[ωB97X-D3(BJ)] the gas-phase ligand exchange Ir(EtCp)(chd) + Al(CH3)3 → Ir(CH3)(chd) + Al(EtCp)(CH3)2, chd: 1,3-cyclohexadiene: entropy of the singlet transition state for step 1 of 2 relative to the separated reactants at 298 K and 1 bar = -208.6 J/(mol K), change in zero-point energy from the free reactants to the transition state of step 1 of 2 on the singlet surface = 6.7 kJ/mol
[ωB97X-D3(BJ)] the gas-phase oxidative addition RhCl(PF3) + SiH4 → RhH(SiH3)Cl(PF3): transition-state entropy at 298 K and 1 bar (relative to the separated reactants, triplet path, step 2 of 2) = -124.9 J/(mol K), zero-point contribution to the transition-state enthalpy (relative to the separated reactants, triplet path, step 2 of 2) = -2.2 kJ/mol
[ωB97X-D3(BJ)] vapor-phase conversion of MoOF4 and AlH3 into MoH(O)F3 and AlH2F by exchange of ligands: entropy of the singlet transition state for step 2 of 2 relative to the separated reactants at 298 K and 1 bar = -141.2 J/(mol K), change in zero-point energy from the free reactants to the transition state of step 2 of 2 on the singlet surface = 11.5 kJ/mol
[ωB97X-D3(BJ)] gas-phase reaction SiCl3(CH2CH2CH3) + Si(NH2)(OSiH3)3 → SiCl2(NH2)(CH2CH2CH3) + SiCl(OSiH3)3, second reactant: a molecular model of an amino group on oxide; surface modeled: silicon oxynitride: entropy of the singlet transition state for step 1 of 2 relative to the separated reactants at 298 K and 1 bar = -243.4 J/(mol K), change in zero-point energy from the free reactants to the transition state of step 1 of 2 on the singlet surface = 13.9 kJ/mol
[ωB97X-D3(BJ)] the gas-phase reaction HCl + Si(NH2)4 → NH3 + SiCl(NH2)3, second reactant: a molecular model of an amino group; surface modeled: silicon nitride: entropy of the singlet transition state for step 2 of 2 relative to the separated reactants at 298 K and 1 bar = -136.7 J/(mol K), change in zero-point energy from the free reactants to the transition state of step 2 of 2 on the singlet surface = 20.5 kJ/mol
[ωB97X-D3(BJ)] vapor-phase conversion of RuF5 and AlH3 into RuHF4 and AlH2F by exchange of ligands: transition-state entropy at 298 K and 1 bar (relative to the separated reactants, quartet path) = -134.0 J/(mol K), zero-point contribution to the transition-state enthalpy (relative to the separated reactants, quartet path) = 6.9 kJ/mol
[ωB97X-D3(BJ)] the gas-phase oxidative addition RhCp + CH4 → RhH(CH3)Cp: entropy of the singlet transition state for step 2 of 2 relative to the separated reactants at 298 K and 1 bar = -129.8 J/(mol K), change in zero-point energy from the free reactants to the transition state of step 2 of 2 on the singlet surface = -2.4 kJ/mol
[ωB97X-D3(BJ)] vapor-phase conversion of TaBr5 and AlH3 into TaHBr4 and AlH2Br by exchange of ligands: entropy of the singlet transition state for step 2 of 2 relative to the separated reactants at 298 K and 1 bar = -152.3 J/(mol K), change in zero-point energy from the free reactants to the transition state of step 2 of 2 on the singlet surface = 12.7 kJ/mol
[ωB97X-D3(BJ)] vapor-phase conversion of WF6 and AlH3 into WHF5 and AlH2F by exchange of ligands: entropy of the singlet transition state for step 1 of 2 relative to the separated reactants at 298 K and 1 bar = -121.1 J/(mol K), change in zero-point energy from the free reactants to the transition state of step 1 of 2 on the singlet surface = 7.9 kJ/mol
[ωB97X-D3(BJ)] gas-phase ligand exchange Ru(Me-amd)2(CO)2 + BH3 → RuH(Me-amd)(CO)2 + BH2N(C(CH3)(NCH3))(CH3), Me-amd: N,N'-dimethylacetamidinate: entropy of the singlet transition state for step 1 of 2 relative to the separated reactants at 298 K and 1 bar = -189.1 J/(mol K), change in zero-point energy from the free reactants to the transition state of step 1 of 2 on the singlet surface = 19.3 kJ/mol
[ωB97X-D3(BJ)] gas-phase protolysis Mo(CH2CHCH2)Cp(CO)2 + HI → MoCpI(CO)2 + CH3CHCH2: transition-state entropy at 298 K and 1 bar (relative to the separated reactants, singlet path) = -148.6 J/(mol K), zero-point contribution to the transition-state enthalpy (relative to the separated reactants, singlet path) = 1.1 kJ/mol
[ωB97X-D3(BJ)] gas-phase silylation Ir(C2H4)2Cp + SiH4 → Ir(C2H4)2(SiH3) + CpH: entropy of the singlet transition state for step 2 of 2 relative to the separated reactants at 298 K and 1 bar = -142.2 J/(mol K), change in zero-point energy from the free reactants to the transition state of step 2 of 2 on the singlet surface = -0.7 kJ/mol
[ωB97X-D3(BJ)] vapor-phase conversion of MoF6 and AlH(CH3)2 into MoHF5 and Al(CH3)2F by exchange of ligands: entropy of the singlet transition state for step 1 of 2 relative to the separated reactants at 298 K and 1 bar = -152.7 J/(mol K), change in zero-point energy from the free reactants to the transition state of step 1 of 2 on the singlet surface = 5.6 kJ/mol
[ωB97X-D3(BJ)] the gas-phase reaction Al(CH3CH(CH3)O)(CH3)2 + SiH(OSiH3)3 → Al(Si(OSiH3)3)(CH3)2 + CH3CH(CH3)OH, second reactant: a molecular model of a hydride; surface modeled: silica (remark: another of the model's groups binds in the highest saddle, which may lie too low): entropy of the singlet transition state for step 1 of 2 relative to the separated reactants at 298 K and 1 bar = -223.3 J/(mol K), change in zero-point energy from the free reactants to the transition state of step 1 of 2 on the singlet surface = -0.1 kJ/mol
[ωB97X-D3(BJ)] the gas-phase oxidative addition RhCl3 + SiH4 → RhH(SiH3)Cl3 (remark: a ground state's spin is unsure): entropy of the singlet transition state for step 1 of 2 relative to the separated reactants at 298 K and 1 bar = -144.5 J/(mol K), change in zero-point energy from the free reactants to the transition state of step 1 of 2 on the singlet surface = 9.4 kJ/mol
[ωB97X-D3(BJ)] vapor-phase conversion of IrF6 and SiH2I2 into IrF5I and SiH2FI by exchange of ligands: transition-state entropy at 298 K and 1 bar (relative to the separated reactants, quartet path, step 2 of 2) = -129.5 J/(mol K), zero-point contribution to the transition-state enthalpy (relative to the separated reactants, quartet path, step 2 of 2) = -0.1 kJ/mol
[ωB97X-D3(BJ)] gas-phase reaction RuCp2 + SiH(OSiH3)3 → RuHCp + Si(OSiH3)3(cyclo[CHCHCHCHCH]), second reactant: a molecular model of a hydride; surface modeled: silica: entropy of the singlet transition state for step 2 of 2 relative to the separated reactants at 298 K and 1 bar = -201.0 J/(mol K), change in zero-point energy from the free reactants to the transition state of step 2 of 2 on the singlet surface = 2.3 kJ/mol
[ωB97X-D3(BJ)] the gas-phase ligand exchange Ti(CH3)Cl3 + AlH3 → TiHCl3 + AlH2(CH3): entropy of the singlet transition state for step 2 of 2 relative to the separated reactants at 298 K and 1 bar = -158.6 J/(mol K), change in zero-point energy from the free reactants to the transition state of step 2 of 2 on the singlet surface = 14.9 kJ/mol
[ωB97X-D3(BJ)] vapor-phase conversion of TiBr4 and BCl3 into TiBr3Cl and BBrCl2 by exchange of ligands: entropy of the singlet transition state for step 1 of 2 relative to the separated reactants at 298 K and 1 bar = -157.7 J/(mol K), change in zero-point energy from the free reactants to the transition state of step 1 of 2 on the singlet surface = 0.3 kJ/mol
[ωB97X-D3(BJ)] vapor-phase conversion of Rh(CH2CHCH2)(CO)2 and AlH3 into RhH(CO)2 and AlH2(CH2CHCH2) by exchange of ligands: entropy of the singlet transition state for step 1 of 2 relative to the separated reactants at 298 K and 1 bar = -161.0 J/(mol K), change in zero-point energy from the free reactants to the transition state of step 1 of 2 on the singlet surface = 10.8 kJ/mol
[ωB97X-D3(BJ)] gas-phase reaction NbCl5 + N2H4 → Nb(NH2NH)Cl4 + HCl: entropy of the singlet transition state for step 2 of 2 relative to the separated reactants at 298 K and 1 bar = -170.9 J/(mol K), change in zero-point energy from the free reactants to the transition state of step 2 of 2 on the singlet surface = -1.1 kJ/mol
[ωB97X-D3(BJ)] gas-phase silylation IrCp(CO)2 + SiH4 → Ir(SiH3)(CO)2 + CpH: entropy of the singlet transition state for step 2 of 2 relative to the separated reactants at 298 K and 1 bar = -139.0 J/(mol K), change in zero-point energy from the free reactants to the transition state of step 2 of 2 on the singlet surface = -1.7 kJ/mol
[ωB97X-D3(BJ)] the gas-phase oxidative addition CoCl2 + SiH4 → CoH(SiH3)Cl2: transition-state entropy at 298 K and 1 bar (relative to the separated reactants, sextet path) = -99.1 J/(mol K), zero-point contribution to the transition-state enthalpy (relative to the separated reactants, sextet path) = -6.0 kJ/mol
[ωB97X-D3(BJ)] the gas-phase protolysis Pt(MeCp)(CH3)3 + HI → Pt(MeCp)(CH3)2I + CH4: entropy of the singlet transition state for step 1 of 2 relative to the separated reactants at 298 K and 1 bar = -173.0 J/(mol K), change in zero-point energy from the free reactants to the transition state of step 1 of 2 on the singlet surface = 5.5 kJ/mol
[ωB97X-D3(BJ)] gas-phase ligand exchange Ru(Me-amd)2(CO)2 + Si2H6 → RuH(Me-amd)(CO)2 + CH3NC(CH3)N(CH3)SiH2SiH3, Me-amd: N,N'-dimethylacetamidinate: entropy of the singlet transition state for step 2 of 2 relative to the separated reactants at 298 K and 1 bar = -229.7 J/(mol K), change in zero-point energy from the free reactants to the transition state of step 2 of 2 on the singlet surface = 13.7 kJ/mol
[ωB97X-D3(BJ)] gas-phase reaction HN(CH3)2 + Si(OCH3)(OSiH3)3 → CH3OH + Si(OSiH3)3(N(CH3)2), second reactant: a molecular model of a methoxy group; surface modeled: silica: entropy of the singlet transition state for step 1 of 2 relative to the separated reactants at 298 K and 1 bar = -242.1 J/(mol K), change in zero-point energy from the free reactants to the transition state of step 1 of 2 on the singlet surface = 13.6 kJ/mol
[ωB97X-D3(BJ)] the gas-phase ligand exchange MoH2Cp2 + AlCl3 → MoH2CpCl + AlCpCl2: entropy of the singlet transition state for step 2 of 2 relative to the separated reactants at 298 K and 1 bar = -165.0 J/(mol K), change in zero-point energy from the free reactants to the transition state of step 2 of 2 on the singlet surface = -1.1 kJ/mol
[ωB97X-D3(BJ)] the gas-phase ligand exchange Cu(iPr-amd) + Al(CH3)3 → Cu(CH3) + Al(iPr-amd)(CH3)2, iPr-amd: N,N'-diisopropylacetamidinate: entropy of the singlet transition state for step 2 of 2 relative to the separated reactants at 298 K and 1 bar = -221.9 J/(mol K), change in zero-point energy from the free reactants to the transition state of step 2 of 2 on the singlet surface = 8.3 kJ/mol
[ωB97X-D3(BJ)] the gas-phase ligand exchange Pt(MeCp)(CH3)3 + AlH(CH3)2 → PtH(MeCp)(CH3)2 + Al(CH3)3: entropy of the singlet transition state for step 1 of 2 relative to the separated reactants at 298 K and 1 bar = -210.5 J/(mol K), change in zero-point energy from the free reactants to the transition state of step 1 of 2 on the singlet surface = 8.9 kJ/mol
[ωB97X-D3(BJ)] gas-phase ligand exchange Co(acac)2 + BH3 → CoH(acac) + BH2OC(CH3)(CHC(CH3)(O)), acac: acetylacetonate: transition-state entropy at 298 K and 1 bar (relative to the separated reactants, quartet path, step 1 of 2) = -144.3 J/(mol K), zero-point contribution to the transition-state enthalpy (relative to the separated reactants, quartet path, step 1 of 2) = 14.0 kJ/mol
[ωB97X-D3(BJ)] vapor-phase conversion of MoF6 and Al(CH3)2Cl into MoClF5 and Al(CH3)2F by exchange of ligands: entropy of the singlet transition state for step 1 of 2 relative to the separated reactants at 298 K and 1 bar = -159.7 J/(mol K), change in zero-point energy from the free reactants to the transition state of step 1 of 2 on the singlet surface = 3.9 kJ/mol
[ωB97X-D3(BJ)] the gas-phase ligand exchange RhF6 + Al(CH3)3 → Rh(CH3)F5 + Al(CH3)2F: transition-state entropy at 298 K and 1 bar (relative to the separated reactants, quartet path, step 2 of 2) = -140.0 J/(mol K), zero-point contribution to the transition-state enthalpy (relative to the separated reactants, quartet path, step 2 of 2) = -0.9 kJ/mol